Computed values

amorphous InGaZnO4 of low density (5.24 g/cm³), Zn atom (bonded to 3 O; to 4 O without the defect; 2.59 Å from the defect) at an O vacancy holding two H (charge +2; as one H on metal and a hydroxyl; the missing O was bonded to 2 Ga and 1 Zn; nearest metals Ga at 1.9 Å, Ga at 1.9 Å, Zn at 2.6 Å, In at 3.6 Å and Ga at 3.8 Å) | r²SCAN (remark: not checked against measurements; a learned potential made the glass; without the cell's charged background, about 0.2 eV higher per unit of positive charge; with the core hole its sign may differ) | initial-state Zn 1s core-level binding energy shift relative to the Zn average in the defect-free film 0.67 eV | ΔE_B(Zn 1s, initial state) with respect to the same site in the defect-free cell 0.85 eV
amorphous gallium zinc oxide with an atomic Ga:Zn ratio of 2:1, Zn atom (bonded to 5 O; 3.44 Å from the defect) at an O vacancy holding one H (charge -1; as H on metal; the missing O was bonded to 3 Ga; nearest metals Ga at 1.8 Å, Ga at 2.4 Å, Ga at 2.5 Å, Ga at 2.6 Å and Zn at 3.0 Å) | r²SCAN (remark: not checked against measurements; a learned potential made the glass; metals trap two of the electrons, and in HSE06 such forms are almost never as stable as charge +1; without the cell's charged background, about 0.2 eV higher per unit of positive charge; with the core hole its sign may differ) | initial-state Zn 1s core-level binding energy shift relative to the Zn average in the defect-free film -0.32 eV | ΔE_B(Zn 1s, initial state) with respect to the same site in the defect-free cell -0.13 eV
a-InGaZnO (In:Ga:Zn = 2:1:3), Zn atom (bonded to 4 O; 3.66 Å from the defect) at an O vacancy holding two H (charge +2; as one H on metal and a hydroxyl; the missing O was bonded to 1 In and 3 Zn; nearest metals Zn at 1.7 Å, Zn at 2.2 Å, Zn at 2.2 Å, In at 2.5 Å and Zn at 3.0 Å) | r²SCAN (remark: not checked against measurements; a learned potential made the glass; without the cell's charged background, about 0.2 eV higher per unit of positive charge; with the core hole its sign may differ) | initial-state Zn 1s core-level binding energy shift relative to the Zn average in the defect-free film 0.63 eV | ΔE_B(Zn 1s, initial state) with respect to the same site in the defect-free cell -0.17 eV
a-InGaZnO (In:Ga:Zn = 5:1:6), Zn atom (bonded to 4 O; 3.74 Å from the defect) at an O vacancy (charge 0; the missing O was bonded to 1 In, 1 Ga and 1 Zn; nearest metals Ga at 1.5 Å, Zn at 1.7 Å, In at 2.4 Å, Zn at 3.2 Å and In at 3.7 Å) | r²SCAN (remark: not checked against measurements; a learned potential made the glass; with the core hole its sign may differ) | initial-state Zn 1s core-level binding energy shift relative to the Zn average in the defect-free film 0.04 eV | ΔE_B(Zn 1s, initial state) with respect to the same site in the defect-free cell -0.09 eV
amorphous In-Zn oxide (In:Zn = 1:3), Zn atom (bonded to 4 O; 2.99 Å from the defect) at interstitial H (charge -1; as a hydroxyl; nearest metals Zn at 2.3 Å, Zn at 2.5 Å, Zn at 2.6 Å, In at 2.7 Å and Zn at 3.0 Å) | r²SCAN (remark: not checked against measurements; a learned potential made the glass; it may ionize in a larger cell; metals trap two of the electrons, and in HSE06 such forms are almost never as stable as charge +1; without the cell's charged background, about 0.2 eV higher per unit of positive charge; with the core hole its sign may differ) | initial-state Zn 1s core-level binding energy shift relative to the Zn average in the defect-free film -0.05 eV | ΔE_B(Zn 1s, initial state) with respect to the same site in the defect-free cell -0.02 eV
a-InGaZnO (In:Ga:Zn = 5:1:3), Zn atom (bonded to 4 O; 3.66 Å from the defect) at an O vacancy (charge 0; the missing O was bonded to 3 In and 1 Ga; nearest metals In at 2.0 Å, In at 2.1 Å, In at 2.3 Å, Ga at 2.6 Å and In at 3.5 Å) | r²SCAN (remark: not checked against measurements; a learned potential made the glass; it may ionize in a larger cell; with the core hole its sign may differ) | initial-state Zn 1s core-level binding energy shift relative to the Zn average in the defect-free film 0.14 eV | ΔE_B(Zn 1s, initial state) with respect to the same site in the defect-free cell -0.10 eV
a-InGaZnO (In:Ga:Zn = 4:2:3), Zn atom (bonded to 4 O; 3.89 Å from the defect) at an O vacancy holding two H (charge 0; as two H on metals; the missing O was bonded to 3 In; nearest metals In at 1.9 Å, In at 2.2 Å, In at 2.3 Å, Zn at 2.9 Å and Zn at 3.2 Å) | r²SCAN (remark: not checked against measurements; a learned potential made the glass; with the core hole its sign may differ) | initial-state Zn 1s core-level binding energy shift relative to the Zn average in the defect-free film -0.35 eV | ΔE_B(Zn 1s, initial state) with respect to the same site in the defect-free cell -0.05 eV
amorphous In-Ga-Zn oxide (In:Ga:Zn = 1:3:6), Zn atom (bonded to 5 O; 3.39 Å from the defect) at an O vacancy (charge +2; the missing O was bonded to 1 Ga and 3 Zn; nearest metals Zn at 1.9 Å, Zn at 2.4 Å, Ga at 2.8 Å, Zn at 3.0 Å and Zn at 3.1 Å) | r²SCAN (remark: not checked against measurements; a learned potential made the glass; without the cell's charged background, about 0.2 eV higher per unit of positive charge; with the core hole its sign may differ) | initial-state Zn 1s core-level binding energy shift relative to the Zn average in the defect-free film 0.00 eV | ΔE_B(Zn 1s, initial state) with respect to the same site in the defect-free cell 0.08 eV
amorphous In-Ga-Zn oxide (In:Ga:Zn = 1:1:2), Zn atom (neighbours O at 1.88, 1.88 and 2.09 Å; H at 1.72 Å; nearest metal In at 2.90 Å; 1.72 Å from the defect) at an O vacancy holding two H (charge +2; as one H on metal and a hydroxyl; the missing O was bonded to 3 In and 1 Zn; nearest metals Zn at 1.9 Å, In at 2.0 Å, In at 2.3 Å, In at 2.9 Å and Zn at 3.7 Å) | r²SCAN (remark: not checked against measurements; a learned potential made the glass; without the cell's charged background, about 0.2 eV higher per unit of positive charge; with the core hole its sign may differ) | initial-state Zn 1s core-level binding energy shift relative to the Zn average in the defect-free film 1.05 eV | ΔE_B(Zn 1s, initial state) with respect to the same site in the defect-free cell 0.98 eV
a-InGaZnO (In:Ga:Zn = 3:1:2), Zn atom (bonded to 4 O; 3.64 Å from the defect) at an O vacancy holding two H (charge 0; as two H on metals; the missing O was bonded to 4 In; nearest metals In at 1.9 Å, In at 2.2 Å, In at 2.4 Å, In at 2.4 Å and Ga at 3.4 Å) | r²SCAN (remark: not checked against measurements; a learned potential made the glass; with the core hole its sign may differ) | initial-state Zn 1s core-level binding energy shift relative to the Zn average in the defect-free film 0.10 eV | ΔE_B(Zn 1s, initial state) with respect to the same site in the defect-free cell 0.04 eV
amorphous In-Zn oxide (In:Zn = 1:5), Zn atom (bonded to 4 O; 3.86 Å from the defect) at interstitial H (charge -1; as H on metal; nearest metals Zn at 1.7 Å, Zn at 1.9 Å, Zn at 2.3 Å, Zn at 2.6 Å and Zn at 3.1 Å) | r²SCAN (remark: not checked against measurements; a learned potential made the glass; usually not the lowest form at this charge; without the cell's charged background, about 0.2 eV higher per unit of positive charge; with the core hole its sign may differ) | initial-state Zn 1s core-level binding energy shift relative to the Zn average in the defect-free film -0.10 eV | ΔE_B(Zn 1s, initial state) with respect to the same site in the defect-free cell 0.03 eV
amorphous Ga-Zn oxide (Ga:Zn = 1:5), Zn atom (bonded to 4 O; 3.20 Å from the defect) at an O vacancy (charge +2; the missing O was bonded to 1 Ga and 2 Zn; nearest metals Zn at 2.0 Å, Ga at 2.0 Å, Zn at 2.5 Å, Zn at 3.2 Å and Ga at 3.2 Å) | r²SCAN (remark: not checked against measurements; a learned potential made the glass; without the cell's charged background, about 0.2 eV higher per unit of positive charge; with the core hole its sign may differ) | initial-state Zn 1s core-level binding energy shift relative to the Zn average in the defect-free film 0.01 eV | ΔE_B(Zn 1s, initial state) with respect to the same site in the defect-free cell 0.29 eV
amorphous indium zinc oxide with an atomic In:Zn ratio of 2:1, Zn atom (bonded to 4 O; 3.79 Å from the defect) at an O vacancy (charge +2; the missing O was bonded to 4 In; nearest metals In at 2.0 Å, In at 2.1 Å, In at 2.3 Å, In at 2.6 Å and In at 3.4 Å) | r²SCAN (remark: not checked against measurements; a learned potential made the glass; without the cell's charged background, about 0.2 eV higher per unit of positive charge; with the core hole its sign may differ) | initial-state Zn 1s core-level binding energy shift relative to the Zn average in the defect-free film -0.02 eV | ΔE_B(Zn 1s, initial state) with respect to the same site in the defect-free cell 0.19 eV
amorphous In-Ga-Zn oxide (In:Ga:Zn = 1:2:1), Zn atom (bonded to 4 O; 3.77 Å from the defect) at interstitial H (charge -1; as H on metal; nearest metals Zn at 1.8 Å, In at 1.9 Å, Zn at 2.8 Å, Ga at 3.0 Å and Zn at 3.2 Å) | r²SCAN (remark: not checked against measurements; a learned potential made the glass; usually not the lowest form at this charge; includes a lasting rearrangement of the glass; without the cell's charged background, about 0.2 eV higher per unit of positive charge; with the core hole its sign may differ) | initial-state Zn 1s core-level binding energy shift relative to the Zn average in the defect-free film -0.18 eV | ΔE_B(Zn 1s, initial state) with respect to the same site in the defect-free cell -0.19 eV
amorphous In-Ga-Zn oxide (In:Ga:Zn = 2:1:2), Zn atom (bonded to 5 O; to 4 O without the defect; 1.92 Å from the defect) at an O vacancy (charge +2; the missing O was bonded to 2 In, 1 Ga and 1 Zn; nearest metals Zn at 1.9 Å, Ga at 2.0 Å, In at 2.4 Å, In at 2.6 Å and Ga at 3.3 Å) | r²SCAN (remark: not checked against measurements; a learned potential made the glass; without the cell's charged background, about 0.2 eV higher per unit of positive charge; with the core hole its sign may differ) | initial-state Zn 1s core-level binding energy shift relative to the Zn average in the defect-free film 0.25 eV | ΔE_B(Zn 1s, initial state) with respect to the same site in the defect-free cell 0.02 eV
amorphous indium zinc oxide with an atomic In:Zn ratio of 1:1, Zn atom (bonded to 3 O and 1 H; to 4 O without the defect; 1.89 Å from the defect) at an O vacancy holding one H (charge +1; as H on metal; the missing O was bonded to 2 In and 1 Zn; nearest metals Zn at 1.9 Å, In at 1.9 Å, In at 2.1 Å, Zn at 3.4 Å and Zn at 3.5 Å) | r²SCAN (remark: not checked against measurements; a learned potential made the glass; without the cell's charged background, about 0.2 eV higher per unit of positive charge; with the core hole its sign may differ) | initial-state Zn 1s core-level binding energy shift relative to the Zn average in the defect-free film 0.74 eV | ΔE_B(Zn 1s, initial state) with respect to the same site in the defect-free cell 1.13 eV
amorphous In-Ga-Zn oxide (In:Ga:Zn = 1:3:2), Zn atom (bonded to 5 O; 3.95 Å from the defect) at an O vacancy (charge +2; the missing O was bonded to 1 In and 2 Ga; nearest metals Ga at 2.2 Å, In at 2.6 Å, Ga at 3.0 Å, Zn at 3.4 Å and In at 3.5 Å) | r²SCAN (remark: not checked against measurements; a learned potential made the glass; includes a lasting rearrangement of the glass; without the cell's charged background, about 0.2 eV higher per unit of positive charge; with the core hole its sign may differ) | initial-state Zn 1s core-level binding energy shift relative to the Zn average in the defect-free film 0.29 eV | ΔE_B(Zn 1s, initial state) with respect to the same site in the defect-free cell 0.15 eV
amorphous indium zinc oxide with an atomic In:Zn ratio of 1:2, Zn atom (bonded to 5 O; 3.86 Å from the defect) at an O vacancy holding one H (charge -1; as H on metal; the missing O was bonded to 1 In and 3 Zn; nearest metals In at 1.9 Å, Zn at 1.9 Å, Zn at 2.3 Å, Zn at 2.4 Å and Zn at 3.6 Å) | r²SCAN (remark: not checked against measurements; a learned potential made the glass; it may ionize in a larger cell; metals trap two of the electrons, and in HSE06 such forms are almost never as stable as charge +1; without the cell's charged background, about 0.2 eV higher per unit of positive charge; with the core hole its sign may differ) | initial-state Zn 1s core-level binding energy shift relative to the Zn average in the defect-free film -0.48 eV | ΔE_B(Zn 1s, initial state) with respect to the same site in the defect-free cell 0.00 eV
a-InGaZnO (In:Ga:Zn = 1:1:4), Zn atom (bonded to 4 O; 3.58 Å from the defect) at an O vacancy holding one H (charge -1; as H on metal; the missing O was bonded to 1 Ga and 2 Zn; nearest metals Ga at 1.9 Å, Zn at 2.0 Å, Zn at 2.5 Å, Zn at 3.5 Å and Zn at 3.6 Å) | r²SCAN (remark: not checked against measurements; a learned potential made the glass; metals trap two of the electrons, and in HSE06 such forms are almost never as stable as charge +1; includes a lasting rearrangement of the glass; without the cell's charged background, about 0.2 eV higher per unit of positive charge; with the core hole its sign may differ) | initial-state Zn 1s core-level binding energy shift relative to the Zn average in the defect-free film -0.48 eV | ΔE_B(Zn 1s, initial state) with respect to the same site in the defect-free cell 0.04 eV
amorphous In-Ga-Zn oxide (In:Ga:Zn = 2:1:1), Zn atom (bonded to 4 O; 3.74 Å from the defect) at an O vacancy holding two H (charge +2; as one H on metal and a hydroxyl; the missing O was bonded to 1 In, 1 Ga and 1 Zn; nearest metals Ga at 1.8 Å, Zn at 2.1 Å, In at 2.1 Å, Ga at 3.0 Å and Zn at 3.6 Å) | r²SCAN (remark: not checked against measurements; a learned potential made the glass; includes a lasting rearrangement of the glass; without the cell's charged background, about 0.2 eV higher per unit of positive charge; with the core hole its sign may differ) | initial-state Zn 1s core-level binding energy shift relative to the Zn average in the defect-free film -0.12 eV | ΔE_B(Zn 1s, initial state) with respect to the same site in the defect-free cell 0.05 eV